Simulation summary

PBEsol predicts that the band of the umbrella of CH3 bonded to C (mixed with the wag of CH2 bonded to C and N; 4 modes per cell) at the reacting site after the step N-H* + Hf(NEtMe)4 → N-Hf(NEtMe)3* + HNEtMe on β-Si3N4(0001) with 6.0 NH2 and 6.0 NH per nm² (1.5 nm² cell) (remark: not checked against measurements; the product may have lower forms; rough, from few k-points) has an absolute IR intensity A per cell (E ∥ surface, both directions summed) of 44 km/mol.

rev-vdW-DF2 gives the band of the rock of CH3 bonded to N (mixed with the rock of CH3 bonded to C; the higher in wavenumber of 2 such; 2 modes per cell) at the reacting site after the step N-H* + Hf(NEtMe)4 → N-Hf(NEtMe)3* + HNEtMe on (101) facet of SiO2 (α-cristobalite) terminated by NH2 at an areal density of 4.9 nm⁻² (lateral cell size 1.6 nm²) (remark: not checked against measurements; one of several forms of this termination; the product may have lower forms) an IR intensity per cell with the field normal to the surface of 1.7 km/mol.

PBEsol gives the band of the Si-H stretch of SiH bonded to three Si (5 modes per cell) at the reacting site before the step Si-H* + MoO2Cl2 → Si-MoO2Cl* + HCl on Si(110):H with one H on every atop site (lateral cell size 1.3 nm²) (remark: not checked against measurements) an IR intensity per cell with the field normal to the surface of 39 km/mol.